monoclinic PdRuNi2Ge2Si2 (Pm, No. 6), 2/2 superlattice
functional: MACE-MPA-0 (machine-learned potential)
ΔE_f: -0.44 eV atom⁻¹

monoclinic K4BrClI2 (P21/m, No. 11), 2/2 superlattice
functional: LDA
average distance between Cl and its 6 nearest neighbours: 3.119 Å
average distance between Br and its 6 nearest neighbours: 3.226 Å

iron bromide (FeBr2), two-dimensional (2D) nanosheet, bilayer, 180° twist, Br on top of Br
functional: rev-vdW-DF2
DOS near E_F (about ±0.2 eV): 0.937 states/eV per atom
DOS spin polarization near E_F: -100 %
max. atomic spin moment m_s: 3.451 Bohr magnetons
bilayer E_bind per unit area: 0.163 J/m^2

tetragonal Th2SiGeTe2 (P4/nmm, No. 129), 2/2 superlattice
functional: PBEsol
remark: doubtful: the k-mesh, or the interpolation on it, may be too coarse
DOS near E_F (about ±0.4 eV): 0.280 states/eV per atom